Computed values

compound, symmetry, method, net spin moment [Bohr magnetons per atom]
Ni3PtCo2, "P3m1, no. 156", r2SCAN, 1.03